Simulation summary

## p(2×2)-O/Ir(111) (0.25 ML, fcc hollow), Si atom (in C4H12NSi; bonded to N and 2 C, and to O of the surface) of reacted SiMe3(NMe2) (split into C4H12NSi (on Ir and O) and CH3 (on O)), surface coverage 0.98 nm⁻²
RPBE ΔSCF on r2SCAN+rVV10 geometries results
remark: its lab check passed, but had no case like this; other products may be lower
Si 2p3/2 binding energy (referenced to the Fermi level, calibrated to one measured line): 101.65 eV

## otherwise Cl-terminated Si(001)-(2×1) with rebonded SB steps, reaction Cl* + H* → HCl(g) (recombinative desorption) at two neighbouring rebonded atoms at a step's foot (Si-Cl and Si-H), surface cell area 4.73 nm²
transition-state theory on rev-vdW-DF2//r2SCAN+rVV10 results
remark: r2SCAN+rVV10 missed its lab check on barriers; the products lie above the transition state; the saddle may be that of another motion
log10 k (k in s⁻¹) at 400 °C: -5.7
log10 k (k in s⁻¹) at 600 °C: -1.1
log10 k (k in s⁻¹) at 800 °C: 1.8
log10 k (k in s⁻¹) at 1000 °C: 3.7

## the aqueous cleavage of the Si-N bond of SiF3-NH2 (a cluster model of silicon nitride) by H3PO4, 3 further explicit waters, etchant at 1 mol/L, associative path
ωB97M-V/C-PCM//B3LYP-D4 results
remark: this method missed its lab check
ΔG(separated reactants → reactant complex) at 25 °C: 29.0 kJ/mol
ΔG of the first intermediate (adduct) vs. separated reactants at 25 °C: 20.6 kJ/mol
ΔG(IM2) relative to isolated reactants (adduct, T = 25 °C): -37.1 kJ/mol
G(TS3, Si-O forming) − G(separated reactants) at 25 °C: -9.2 kJ/mol
free energy of adduct intermediate IM3 with respect to the isolated reactants at 25 °C: -56.8 kJ/mol
Gibbs energy of the fourth transition state relative to the separated reactants (Si-N breaks and 4 H transfers, 25 °C): 10.6 kJ/mol

## Mo(N(CH3)2)4 adsorbed on Mo(110) precovered with 11.4 Si per nm², 1.75 nm² cell
r2SCAN+rVV10//rev-vdW-DF2 results
remark: the same calculation in rev-vdW-DF2 missed its lab check on clean surfaces; includes a transfer of charge that depends on the cell, and is probably overstated; an adsorbed state may be short-lived; it binds differently on the clean surface
adsorption energy difference from the bare surface (positive if weaker): 2.68 eV

## gas-phase insertion pathway from SiH4 + SiH2 to Si2H6
transition-state theory with Eckart tunneling on r2SCAN-D4//ωB97X-D3(BJ) results
remark: the same calculation in ωB97M-V missed its lab check on rates; part of the path wasn't followed, so the barrier may be higher; overstated, as the saddle lies below the reactants; may be far slower at low pressure
log10 of the bimolecular rate constant in cm³/(molecule·s) at 100 °C (high-pressure limit): -9.3
log10 of the bimolecular rate constant in cm³/(molecule·s) at 200 °C (high-pressure limit): -9.2
log10 of the bimolecular rate constant in cm³/(molecule·s) at 300 °C (high-pressure limit): -9.2
log10 of the bimolecular rate constant in cm³/(molecule·s) at 400 °C (high-pressure limit): -9.2

## YB4 (P4/mbm), r2SCAN structure
LAK + Boltzmann transport with a constant mean free path results
remark: the same calculation in r2SCAN missed its lab check; so anisotropic that a polycrystal's value can lie far from the mean
apparent Hall density at T = 295 K based on the magnitude of the average R_H: 1.00 ×10²² cm⁻³
Hall mobility μ_H at 295 K per nanometer of mean free path: 2.04 cm²/Vs

## In-Ga-O in the amorphous phase (In:Ga at. ratio 1:1), In atom (neighbours O at 2.04, 2.05, 2.10 and 2.28 Å; nearest metal Ga at 3.07 Å; 2.33 Å from the defect) at an O vacancy holding one H (charge 0; as H on metal; the missing O was bonded to 3 In and 1 Ga; nearest metals In at 1.6 Å, Ga at 2.2 Å, In at 2.3 Å, In at 3.3 Å and Ga at 3.6 Å)
DFT (r2SCAN) results
remark: not checked against measurements; a learned potential made the glass; this method's Ga and In couplings were 30 to 70% too small in two measured radicals; the isotropic part lacks core polarization; this form is never the stable one in HSE06
¹¹⁵In hyperfine tensor average (A_xx + A_yy + A_zz)/3: 738 MHz
smallest-magnitude principal value of the ¹¹⁵In hyperfine tensor: 690 MHz
¹¹⁵In hyperfine coupling tensor principal component (intermediate in magnitude): 694 MHz
¹¹⁵In A-tensor principal value (largest by absolute value): 828 MHz

## monoclinic ZrO2 (P21/c), Te on O's site, on the O site with 4 Zr neighbours at a mean 2.21 Å, net spin 1 μB at charge +3 and 0 μB at charge +2, in a metastable form at charge +2
DD-r2SCAN results
remark: it has rearranged away from the named sites; one charge is never the lowest (negative U); such values missed their lab check
emission linewidth at 0 K for electron capture by the +3 charge state: 0.55 eV

## the reactant complex of the gas-phase protolysis HfF4 + N2H4 → Hf(NH2NH)F3 + HF, singlet
PW6B95-D3(BJ)//ωB97X-D3(BJ) results
remark: not checked against measurements
enthalpy relative to the separated reactants at 298 K: -101.1 kJ/mol

## Cu_1 on clean MgO(100)
rev-vdW-DF2 results
remark: the same calculation in r2SCAN+rVV10 missed its lab check on barriers
hopping diffusion barrier E_hop along the lowest-barrier direction: 0.474 eV

## amorphous InGaZnO4, O atom (neighbours Ga at 1.84 Å (which has 4 O), Zn at 1.93 Å (4 O), Zn at 2.05 Å (4 O); 2.95 Å from the defect) at an O vacancy (charge 0; the missing O was bonded to 1 Ga and 3 Zn; nearest metals Zn at 1.7 Å, Zn at 1.8 Å, Ga at 1.8 Å, Zn at 2.6 Å and In at 3.4 Å)
HSE06 on r2SCAN geometries results
remark: such values missed their lab check; a learned potential made the glass
oxygen-17 quadrupolar coupling C_Q: -3.37 MHz
quadrupole asymmetry parameter η: 0.71

## the reaction SiCl2F2* → SiClF2* + Cl* on Ru/Si-terminated CsCl-type RuSi(110)
rev-vdW-DF2 results
Si-Cl bond length in the transition state (breaking bond): 2.14 Å
imaginary frequency of the transition state (magnitude, rigid slab): 61 1/cm
q_ads(TS), net Bader charge: -0.26 e
ZPE(TS) − ZPE(reactant state): -0.02 eV

## In2O3 (amorphous), In atom (bonded to 5 O at 2.05 to 2.30 Å), quenched structure 3, no defects
r2SCAN with semicore states results
remark: such values missed their lab check, which had only other elements; a learned potential made the glass
QCC C_Q for In-115: -276 MHz

## β-silicon carbide, Sc on the C site, +1 charge state, Sc relaxes to an interstitial-like position next to the vacated site
DFT (PBEsol) results
remark: from a small supercell, whose images affect the defect strongly
on-site force constant of Sc along the softest direction: 23.1 eV/Å²
on-site IFC of Sc (intermediate axis): 30.5 eV/Å²
Sc self-force constant along the stiffest principal axis: 30.5 eV/Å²

## clean Cu(111), reaction Zr(NMe2)4 → Zr(NMe2)3* + NMe2* (Zr(NMe2)4 = tetrakis(dimethylamido)zirconium) at a full inhibitor layer of acetic acid (bound by AcOH → C2H3O2* + ½ H2; 6.7 per nm²), 1.48 nm² supercell, gas pressure 10 Pa
transition-state theory on optB88-vdW//r2SCAN+rVV10 results
remark: not checked against measurements; a surface atom is drawn up, over an unknown barrier; an unconfirmed saddle; the inhibitors move aside, over an unknown barrier; the product can fall back, so it assumes a further step that takes 1 s; with estimated vibrations
log10 of the net turnover frequency in s⁻¹ at 150 °C, neglecting competing reactions: -16.3
log10 of the net turnover frequency in s⁻¹ at 250 °C, neglecting competing reactions: -16.6
log10 of the net turnover frequency in s⁻¹ at 350 °C, neglecting competing reactions: -16.7

## isolated C⁰–Rh⁰ atom pair, lowest-energy state found, zero impact parameter, as a function of c.m. collision energy
scalar-relativistic Hartree-Fock results
remark: not checked against measurements
distance of closest approach at 1 eV: 1.350 Å
distance of closest approach at 3 eV: 1.277 Å
distance of closest approach at 10 eV: 1.144 Å
distance of closest approach at 30 eV: 0.988 Å
distance of closest approach at 100 eV: 0.796 Å
distance of closest approach at 300 eV: 0.612 Å